Simulation summary

Compound; Case; Method; Remark; Result
GaN (wurtzite), Sc content 12.5% of cation sites; σ = 0, single SQS configuration, Ga42Sc6N48; r2SCAN+rVV10; -; "unit-cell parameter a 3.220 Å; lattice constant c 5.194 Å"
the Σ37 (743)[-111] symmetric tilt grain boundary in bcc W; -; DFT (r2SCAN); "this method missed its lab check; may depend on the cell's size"; "γ_GB 2.047 J/m^2; V_xs/A 0.18 Å"